amorphous InGaZnO4 of low density (5.53 g/cm³), O atom (bonded to 2 In and 2 Zn at 1.99 to 2.13 Å), defect-free, quenched sample 1 | r²SCAN with semicore states (remark: such values missed their lab check; a learned potential made the glass) | ¹⁷O quadrupolar coupling constant C_Q: 2.41 MHz